r2SCAN+rVV10 gives the etch step *RuF4 + *F → RuF5(g) (the Ru is an adatom, and takes F from the terrace) on Ru(0001) whose terrace holds 1.0 F atoms per nm² (1.01 nm² surface cell) (remark: other bonds change too) a Bader charge of the reacting F atom at the transition state of -0.64 e.
r2SCAN+rVV10 predicts that an N atom (bonded to 2 C and Si, and to Mo of the surface; one of 2 alike) of intact adsorbed SiMe2(NMe2)2 on bare Mo(110) (coverage 0.89 per nm²) (remark: at best metastable, as a reacted form is lower) has a bond length N-C of 1.49 Å, a bond length N-Si of 1.80 Å, a bond length N-Mo (to the surface) of 2.42 Å and a height above the adsorbate-free surface's top heavy atom of 2.6 Å.
r2SCAN+rVV10//rev-vdW-DF2 gives the elementary reaction SiH3Cl* → SiH3* + Cl* on Si-terminated MoSi2(112) (tetragonal phase) at a preadsorbed Si coverage of 16.9 nm⁻² (surface cell area 1.24 nm²) (remark: not checked against measurements; the surface itself rearranges; the layer rearranges into a lower form than its reference; the layer has a lower arrangement that the search missed) a reaction energy (each species adsorbed separately) of -1.51 eV.
PBEsol predicts that a zinc substitutional on titanium in rock-salt TiN (space group Fm-3m) (remark: not checked against measurements) has an isotropic principal value of the elastic dipole (positive if it expands the crystal) of 1.8 eV.
binary-encounter-Bethe (BEB) theory on Hartree-Fock orbitals with an ωB97M-V threshold predicts that gaseous TaS2 (name: tantalum disulfide) (remark: not checked against measurements; Hartree-Fock's electronic state may differ from DFT's) has an electron-impact ionization rate coefficient (Maxwellian electrons, kT = 2 eV) of 8e-16 m³/s, an electron-impact ionization rate coefficient (Maxwellian electrons, kT = 3 eV) of 5.4e-15 m³/s, an electron-impact ionization rate coefficient (Maxwellian electrons, kT = 5 eV) of 2.9e-14 m³/s and an electron-impact ionization rate coefficient (Maxwellian electrons, kT = 10 eV) of 1.2e-13 m³/s.
HSE06 predicts that the zinc interstitial in diamond cubic Si (most stable configuration of each charge state) has a relaxation volume (charge +2, Fermi level at the valence band top) of 11.1 Å³, a relaxation volume (charge +2, Fermi level at the conduction band bottom) of 5.4 Å³, a slope of the formation energy with tensile biaxial strain in the (001) plane (charge +2, Fermi level at the valence band top) of -85 meV/% and a slope of the formation energy with tensile strain under uniaxial stress along [110] (charge +2, Fermi level at the valence band top) of -40 meV/%.
r2SCAN ΔSCF gives an In atom (neighbours O at 2.17, 2.20, 2.21, 2.28 and 2.32 Å; H at 1.79 Å; nearest metal Zn at 2.93 Å; 1.79 Å from the defect) at interstitial H (charge -1; as H on metal; nearest metals In at 1.8 Å, Zn at 2.0 Å, In at 2.8 Å, In at 2.9 Å and Ga at 2.9 Å) in amorphous InGaZnO_x (In/Ga/Zn molar ratio 2/1/1) (remark: not checked against measurements; a learned potential made the glass; usually not the lowest form at this charge; without the cell's charged background, about 0.2 eV higher per unit of positive charge) a core-level In 3d binding-energy shift (relative to its element's mean in the defect-free film) of -0.14 eV.
r2SCAN+rVV10//PBE0-D3(BJ) gives the gas-phase reaction Al(N(CH3)2)2I → AlH(N(CH3)2)I + CH3NCH2 (remark: not checked against measurements) a reaction enthalpy at 298 K of 172.3 kJ/mol.
DD-PBE0 on HSE06 geometries predicts that a germanium substitutional on silicon adjacent to a carbon vacancy in 4H-SiC (4H polytype, charge -1, spin 1/2, on the hexagonal site of C and the hexagonal site of Si, about C1 symmetry, nucleus: Si with 3 C at 1.89 to 2.00 Å and 1 Si at 2.56 Å, 3.07 Å from the atom with the most spin) has a net spin on the atom (in its Voronoi cell) of 0.072 electrons.
rev-vdW-DF2//r2SCAN+rVV10 predicts that H2O adsorbed on fluorinated α-Al2O3(0001), with 15.3 bridging F per nm² (coverage 0.73 per nm², intact) (remark: not checked against measurements) has an adsorption energy (negative if bound) of -0.12 eV.
HSE06 on r2SCAN geometries gives As replacing N at an edge-type threading dislocation with an a-type Burgers vector in GaN (space group P63mc) (Burgers vector 1/3⟨11-20⟩, line along [0001], glide plane (1-100), core structure: 5/7 ring, one defect per 10.4 Å of line) (remark: the same calculation in r2SCAN missed its lab check in Si) a binding energy to the dislocation (positive if they attract, Fermi level 1.6 eV above the valence band) of 3.24 eV and a binding energy to the dislocation (positive if they attract, Fermi level 2.8 eV above the valence band) of 2.63 eV.
r2SCAN gives N at the Ir(111)/TiN(001) coincidence interface (energetically preferred site, 1.02 nm² of interface per solute atom, 16:11 surface cells matched at 4.3°, mismatch strain of 3.6% and 0.3% taken up by TiN) (remark: an idealized interface, with no sites tried inside the TiN) a shortest N-Ti distance from the solute of 1.93 Å, a shortest N-Ir distance from the solute of 1.93 Å, a shortest N-N distance from the solute of 2.35 Å, a Bader charge of the N solute of -1.07 e and a Voronoi volume of the N solute of 9.2 Å³.
r2SCAN+rVV10 predicts that tetragonal (P42/nmc) Hf0.5Zr0.5O2 with Bi on 12.5% of the cation sites and compensating vacancies on 3.12% of the O sites (stress-free, one quasi-random Hf14Zr14Bi4O62 cell) (remark: not checked against measurements; the tetragonal cell is distorted, and is tetragonal only on average) has a Hill bulk modulus of 186 GPa and a Hill shear modulus of 55 GPa.
r2SCAN+rVV10 gives the reaction Zn* + F* + Hacnac(g) → Zn(acnac)* + HF(g) (acnac = 4-iminopent-2-en-2-olate) at a top Zn atom (originally bonded to 4 F and 1 O) on fluorinated wurtzite ZnO(10-10), with 11.9 F per nm² (1.34 nm² cell) (remark: not checked against measurements; the surface is metastable, as it has a lower form) a reaction energy of the ligand's uptake of -0.64 eV.
r2SCAN+rVV10 gives bis(cyclopentadienyl)dimethylhafnium adsorbed on a full inhibitor layer of butanethiol (bound by BuSH + OH* → C4H9S* + H2O; 3.3 per nm²) on a-HfO2 slab with 6.7 surface OH per nm² (1.19 nm² supercell) (remark: one patch of a glass that a learned potential made) a shortest distance from the molecule's Hf to an inhibitor's H of 3.25 Å, a height of the precursor's Hf above the undisturbed layer's top heavy atom of 1.2 Å and a net Bader charge of the adsorbed molecule of 0.01 e.
PBEsol on r2SCAN+rVV10 geometries predicts that a shorted capacitor of tetragonal (P4mm) PbTiO3 (001) between RuO2-ended SrRuO3(001) electrodes (17 cation planes thick, ending in PbO, cubic perovskite SrRuO3 strained to fit the film, abrupt single-domain model, with Ba in place of all the outermost cations at its top interface, at the top electrode) (remark: the same calculation in r2SCAN+rVV10 missed its lab check; carriers spilled into the film in r2SCAN+rVV10, so barriers and fields reflect a pinned band edge, not the interface; sensitive to spin; a band edge is near the Fermi level in r2SCAN+rVV10, so carriers may spill into the film; includes any change in the interface's bonding) has a change in the electron barrier on polarization switching (pointing away from the electrode minus toward it) of 1.54 eV.